BEEF-vdW run on RuOs2Pd4 (C2/m, monoclinic) finished: V/N = 15.0 Å³/atom
DFT-PBEsol run on Cs2HgTe2 (Ibam, orthorhombic) finished: V/N = 44.6 Å³/atom